DFT results

Compound	System	Functional	Remark	Fermi level above the amorphous InGaZnO₄ VBM at which charge states +1 and 0 have equal formation energy [eV]
an O vacancy with added NH near the interface of amorphous SiO2 on amorphous InGaZnO4 (model 2)	1.2 Å into the amorphous InGaZnO4 from interface 1	r2SCAN meta-GGA	one site in one model; one charge is only metastable; the glass itself may hold the carrier; the same calculation in HSE06 missed its lab check	-0.25